## β-Si3N4(0001) with 6.0 NH2 and 6.0 NH per nm², after adsorbing 1.3 HCl per nm², removal of one surface atom as NH3(g), 1.50 nm² surface cell
rev-vdW-DF2//r2SCAN+rVV10 results
remark: not checked against measurements; an upper bound
lowest removal energy found among the sites, with any ligands supplied by the surface: 0.82 eV

## O-covered Al(110) at a coverage of 26.7 O atoms/nm², starting from the clean surface, removal of one surface atom as AlO(g), 0.90 nm² surface cell
RPBE//r2SCAN+rVV10 results
remark: not checked against measurements; a rebuilt layer, which a real surface needn't reach; an upper bound
lowest removal energy found among the sites, with any ligands supplied by the surface: 6.47 eV

## wurtzite-phase ZnO(0001), hydroxylated at 5.6 bridging OH per nm², with a subsequently adsorbed load of 7.4 HF per nm², removal of one surface atom as ZnF2(g), 1.08 nm² surface cell
r2SCAN+rVV10 results
remark: not checked against measurements; a rebuilt layer, which a real surface needn't reach; an upper bound; the polar slab has an unscreened field
lowest removal energy found among the sites, with any ligands supplied by the surface: 4.22 eV

## initially bare TiN(100) after substitution of 8.4 N/nm² by O, removal of one surface atom as TiO2(g), 0.71 nm² surface cell
RPBE//r2SCAN+rVV10 results
remark: not checked against measurements; an upper bound; r2SCAN+rVV10's magnetism here may be an artefact
lowest removal energy found among the sites, with any ligands supplied by the surface: 7.61 eV

## initially clean Ge(100)-p(2×2) with buckled dimers after adsorption of 6.3 H atoms per nm², removal of one surface atom as GeH4(g), 1.28 nm² surface cell
RPBE//r2SCAN+rVV10 results
remark: not checked against measurements; an upper bound
lowest removal energy found among the sites, with any ligands supplied by the surface: 2.88 eV

## In2O3(111) (bixbyite phase, hydroxylated, 3.4 μ-OH/nm²) + 4.5 adsorbed HF/nm², removal of one surface atom as H2O(g), 1.78 nm² surface cell
RPBE//r2SCAN+rVV10 results
remark: not checked against measurements; a rebuilt layer, which a real surface needn't reach; an upper bound
lowest removal energy found among the sites, with any ligands supplied by the surface: 0.58 eV

## AlN(10-10), with one OH on each top Al and one H on each top N, after adsorbing 6.5 HF per nm², removal of one surface atom as NH3(g), 0.93 nm² cell
rev-vdW-DF2//r2SCAN+rVV10 results
remark: not checked against measurements; a rebuilt layer, which a real surface needn't reach; an upper bound; the starting surface has a lower form
lowest removal energy found among the sites, with any ligands supplied by the surface: 0.46 eV

## Si(110), with one H on each top Si atom, after replacing 9.6 H per nm² by Cl, removal of one surface atom as SiCl(g), 1.25 nm² cell
rev-vdW-DF2//r2SCAN+rVV10 results
remark: not checked against measurements; an upper bound
lowest removal energy found among the sites, with any ligands supplied by the surface: 4.28 eV

## Br-covered Ru(0001) at a coverage of 5.3 Br atoms/nm², starting from the clean surface, removal of one surface atom as Ru(g), 0.76 nm² surface cell
RPBE//r2SCAN+rVV10 results
remark: not checked against measurements; an upper bound
lowest removal energy found among the sites, with any ligands supplied by the surface: 7.17 eV

## initially bare Si0.5Ge0.5(100), with buckled dimers (p(2×2)), after adsorbing 8.2 F per nm², removal of one surface atom as SiF3(g), 1.23 nm² cell
HSE06//r2SCAN+rVV10 results
remark: not checked against measurements; a rebuilt layer, which a real surface needn't reach; an upper bound; one random arrangement of the alloy
lowest removal energy found among the sites, with any ligands supplied by the surface: 2.79 eV

## Cl-covered Cu(111) at a coverage of 18.2 Cl atoms/nm², starting from the clean surface, removal of one surface atom as CuCl2(g), 0.66 nm² surface cell
RPBE//r2SCAN+rVV10 results
remark: not checked against measurements; a rebuilt layer, which a real surface needn't reach; an upper bound; r2SCAN+rVV10's magnetism here may be an artefact
lowest removal energy found among the sites, with any ligands supplied by the surface: 0.17 eV

## initially bare α-quartz SiO2(0001), closed by siloxane bridges, after adsorbing 3.5 HF per nm², removal of one surface atom as H2O(g), 1.44 nm² cell
HSE06//r2SCAN+rVV10 results
remark: not checked against measurements; a rebuilt layer, which a real surface needn't reach; an upper bound
lowest removal energy found among the sites, with any ligands supplied by the surface: 1.38 eV

## (0001)-oriented α-phase Al2O3 (initially adsorbate-free) with 2 Cl substituted per O removed, at 2.9 O removed per nm², removal of one surface atom as AlCl3(g), 1.37 nm² surface cell
rev-vdW-DF2//r2SCAN+rVV10 results
remark: not checked against measurements; an upper bound
lowest removal energy found among the sites, with any ligands supplied by the surface: 4.73 eV

## InP(110) slab with 4.1 HF per nm² adsorbed on its originally bare surface, removal of one surface atom as InF3(g), 1.47 nm² surface cell
RPBE//r2SCAN+rVV10 results
remark: not checked against measurements; a rebuilt layer, which a real surface needn't reach; an upper bound
lowest removal energy found among the sites, with any ligands supplied by the surface: 2.50 eV

## S-covered Ni(100) at a coverage of 1.0 S atoms/nm², starting from the clean surface, removal of one surface atom as Ni(g), 0.96 nm² surface cell
rev-vdW-DF2//r2SCAN+rVV10 results
remark: not checked against measurements; an upper bound; its electronic state is in doubt
lowest removal energy found among the sites, with any ligands supplied by the surface: 5.82 eV

## initially clean monoclinic HfO2(-111) with 3.1 O per nm² each replaced by 2 Cl, removal of one surface atom as HfCl4(g), 1.31 nm² surface cell
HSE06//r2SCAN+rVV10 results
remark: not checked against measurements; an upper bound
lowest removal energy found among the sites, with any ligands supplied by the surface: 4.30 eV

## Br-covered Mo(110) at a coverage of 4.8 Br atoms/nm², starting from the clean surface, removal of one surface atom as Mo(g), 0.84 nm² surface cell
rev-vdW-DF2//r2SCAN+rVV10 results
remark: not checked against measurements; an upper bound
lowest removal energy found among the sites, with any ligands supplied by the surface: 7.85 eV

## F-covered Ir(111) at a coverage of 15.7 F atoms/nm², starting from the clean surface, removal of one surface atom as IrF6(g), 0.76 nm² surface cell
RPBE//r2SCAN+rVV10 results
remark: not checked against measurements; an upper bound
lowest removal energy found among the sites, with any ligands supplied by the surface: 2.54 eV

## hydroxylated monoclinic ZrO2(-111) with 4.5 μ-OH per nm², after adsorbing 3.0 HF/nm², removal of one surface atom as ZrF4(g), 1.33 nm² surface cell
HSE06//r2SCAN+rVV10 results
remark: not checked against measurements; a rebuilt layer, which a real surface needn't reach; an upper bound
lowest removal energy found among the sites, with any ligands supplied by the surface: 6.44 eV

## O-covered W(110) at a coverage of 21.2 O atoms/nm², starting from the clean surface, removal of one surface atom as WO3(g), 0.85 nm² surface cell
r2SCAN+rVV10 results
remark: not checked against measurements; a rebuilt layer, which a real surface needn't reach; an upper bound; this coverage is unstable against its neighbours, or a lower structure was missed
lowest removal energy found among the sites, with any ligands supplied by the surface: 5.93 eV

## Cl-substituted β-Ga2O3(010) (rearranged, initially clean, 7.3 O replaced per nm², 2 Cl per replaced O), removal of one surface atom as GaCl3(g), 1.37 nm² surface cell
RPBE//r2SCAN+rVV10 results
remark: not checked against measurements; a rebuilt layer, which a real surface needn't reach; an upper bound
lowest removal energy found among the sites, with any ligands supplied by the surface: 0.23 eV

## initially bare diamond(100), with symmetric dimers (2×1), after adsorbing 11.9 H per nm², removal of one surface atom as CH4(g), 1.01 nm² cell
rev-vdW-DF2//r2SCAN+rVV10 results
remark: not checked against measurements; an upper bound; r2SCAN+rVV10's magnetism here may be an artefact
lowest removal energy found among the sites, with any ligands supplied by the surface: 8.75 eV

## restructured hydroxylated hexagonal La2O3(0001) carrying OH, following ligand exchange of 2.5 OH nm⁻² for Cl, removal of one surface atom as LaCl3(g), 1.20 nm² surface cell
HSE06//r2SCAN+rVV10 results
remark: not checked against measurements; an upper bound
lowest removal energy found among the sites, with any ligands supplied by the surface: 6.12 eV

## RuAl(110) + 16.0 Cl/nm² (adsorbed on the bare surface), removal of one surface atom as Ru(g), 1.00 nm² surface cell
RPBE//r2SCAN+rVV10 results
remark: not checked against measurements; a rebuilt layer, which a real surface needn't reach; an upper bound; r2SCAN+rVV10's magnetism here may be an artefact
lowest removal energy found among the sites, with any ligands supplied by the surface: 5.83 eV

## GaN(0001) with 75% of the surface Ga atoms terminated by OH and 25% by H2O, after adsorption of 1.0 HF/nm², removal of one surface atom as NH3(g), 1.05 nm² surface cell
r2SCAN+rVV10 results
remark: not checked against measurements; an upper bound; the polar slab has an unscreened field; the starting surface has a lower form
lowest removal energy found among the sites, with any ligands supplied by the surface: 1.54 eV

## initially bare NiAl(110), after adsorbing 4.3 F per nm², removal of one surface atom as AlF3(g), 0.92 nm² cell
r2SCAN+rVV10 results
remark: not checked against measurements; a rebuilt layer, which a real surface needn't reach; an upper bound
lowest removal energy found among the sites, with any ligands supplied by the surface: 2.82 eV

## initially bare rutile TiO2(110) surface at HBr coverage of 7.8 nm⁻², removal of one surface atom as TiBr4(g), 1.15 nm² surface cell
rev-vdW-DF2//r2SCAN+rVV10 results
remark: not checked against measurements; an upper bound; sensitive to the slab's thickness
lowest removal energy found among the sites, with any ligands supplied by the surface: 1.73 eV